{"formula": "(10-17)-oriented intermetallic Na6LaBi3 surface", "sg": "R-3m", "xc": "r2SCAN", "surface energy [J/m2]": 0.42}
{"formula": "(310)-oriented tetragonal silicon disulfide surface", "xc": "r2SCAN", "surface energy [J/m2]": 0.69}
{"formula": "(100)-oriented orthorhombic germanium telluride surface", "xc": "r2SCAN+rVV10", "surface energy [J/m2]": 0.29}
{"formula": "Ca3La3In2", "sg": "R-3m", "case": "(10-11) surface", "xc": "r2SCAN", "surface energy [J/m2]": 0.70}
{"formula": "(100)-oriented Bi2OSe2 surface", "sg": "C2/m", "xc": "r2SCAN+rVV10", "surface energy [J/m2]": 0.25}
{"formula": "(100)-oriented SnGeSbP surface", "sg": "P4mm", "xc": "r2SCAN+rVV10", "surface energy [J/m2]": 0.65}
{"formula": "CsNi2CoO6", "sg": "P-31m", "case": "(0001) surface, no spin", "xc": "r2SCAN+U", "surface energy [J/m2]": 0.39}
{"formula": "(01-15)-oriented KNb3O6(SeO3)2 surface", "sg": "R32", "xc": "r2SCAN", "surface energy [J/m2]": 0.40}
{"formula": "TiNbO4 (titanium niobium oxide)", "sg": "P21212", "case": "(111) slab", "xc": "r2SCAN", "surface energy [J/m2]": 1.06}
{"formula": "Fe2WO6 (iron tungsten oxide)", "sg": "P42/mnm", "case": "(110) slab", "xc": "r2SCAN+U", "surface energy [J/m2]": 0.73}
{"formula": "(211)-oriented Mg6GeO8 surface", "sg": "Fm-3m", "xc": "r2SCAN", "surface energy [J/m2]": 2.23}
{"formula": "(110)-oriented TeOBr2 surface", "sg": "Imm2", "xc": "r2SCAN+rVV10", "surface energy [J/m2]": 0.17}
{"formula": "(331)-oriented inverse Heusler Fe2CoSi surface", "xc": "r2SCAN", "surface energy [J/m2]": 2.46}
{"formula": "HgCd3Te4", "sg": "P-43m", "case": "(210) surface", "xc": "r2SCAN+rVV10", "surface energy [J/m2]": 0.37}
{"formula": "MgNbB4 (magnesium niobium boride)", "sg": "Pmmm", "case": "(012) slab", "xc": "r2SCAN", "surface energy [J/m2]": 2.77}
{"formula": "(10-17)-oriented ordered GeTe0.8Se0.2 surface", "sg": "R3m", "xc": "r2SCAN+rVV10", "surface energy [J/m2]": 0.42}
{"formula": "(113)-oriented intermetallic Fe8NiRh3 surface", "sg": "P4/mmm", "xc": "r2SCAN", "surface energy [J/m2]": 2.26}
{"formula": "(10-14)-oriented MgGe4Te5 surface", "sg": "R-3m", "xc": "r2SCAN+rVV10", "surface energy [J/m2]": 0.42}
{"formula": "Li2PtSi3", "sg": "P63/mmc", "case": "(10-10) surface", "xc": "r2SCAN", "surface energy [J/m2]": 1.07}
{"formula": "(10-14)-oriented MgAl2SiO6 surface", "sg": "R3", "xc": "r2SCAN", "remark": "may be polar", "surface energy [J/m2]": 1.77}
{"formula": "(0001)-oriented Sc2Ti5Ge2N10 surface", "sg": "P-3m1", "xc": "r2SCAN+rVV10", "surface energy [J/m2]": 0.25}
{"formula": "(110)-oriented Cd2GaAsS2 surface", "sg": "Cmc21", "xc": "r2SCAN+rVV10", "surface energy [J/m2]": 0.60}
{"formula": "(102)-oriented Ga7AlSb4As4 surface", "sg": "P-42m", "xc": "r2SCAN+rVV10", "surface energy [J/m2]": 0.74}
{"formula": "NiWSe2Cl2", "sg": "P3m1", "case": "(11-20) surface", "xc": "r2SCAN+rVV10", "surface energy [J/m2]": 1.25}
{"formula": "(001)-oriented monoclinic yttrium oxytungstate surface", "xc": "r2SCAN+rVV10", "surface energy [J/m2]": 1.36}
{"formula": "(110)-oriented AgHgCdInS4 surface", "sg": "I-4", "xc": "r2SCAN+rVV10", "surface energy [J/m2]": 0.65}
{"formula": "W2Re6B", "sg": "P-3m1", "case": "(01-13) surface", "xc": "r2SCAN", "surface energy [J/m2]": 2.64}
{"formula": "NaAlS2 (sodium aluminum sulfide)", "sg": "Pbca", "case": "(010) slab", "xc": "r2SCAN+rVV10", "surface energy [J/m2]": 0.71}
{"formula": "Ca2CrRe2O12", "sg": "C2/c", "case": "(110) surface, no spin", "xc": "r2SCAN", "surface energy [J/m2]": 0.27}
{"formula": "(110)-oriented Ca3Be3Te2O12 surface", "sg": "Ia-3d", "xc": "r2SCAN", "remark": "may be polar", "surface energy [J/m2]": 1.30}
{"formula": "(111)-oriented intermetallic MgAg7 surface", "sg": "Fm-3m", "xc": "r2SCAN", "surface energy [J/m2]": 0.91}
{"formula": "ScBr3", "sg": "R-3c", "case": "(01-15) surface", "xc": "r2SCAN+rVV10", "surface energy [J/m2]": 0.38}